First-principles data

Calculations on a neutral vacancy on the titanium sublattice (VTi) in TiCuAl [P3m1] (27-atom supercell) with GGA-PBE yield an average outward relaxation of the first-neighbor shell around the defect of -0.004 Å and a maximum host-atom displacement Δr_max of 0.056 Å. Calculations on a neutral tin-on-silicon antisite (SnSi) (site 2 of 3) in SiSn [Imm2] (30-atom supercell) with LDA yield an average outward relaxation of the first-neighbor shell around the defect of 0.181 Å and a maximum host-atom displacement Δr_max of 0.185 Å. With GGA-PBEsol, we obtain for a neutral yttrium-on-indium antisite (YIn) in YScInN₃ [P3m1] (24-atom supercell) an average outward relaxation of the first-neighbor shell around the defect of 0.017 Å and a maximum host-atom displacement Δr_max of 0.040 Å. With GGA-PBE, we obtain for a neutral vacancy on the molybdenum sublattice (VMo) in W₃MoN₄ [P3m1] (32-atom supercell) an average outward relaxation of the first-neighbor shell around the defect of 0.059 Å and a maximum host-atom displacement Δr_max of 0.235 Å.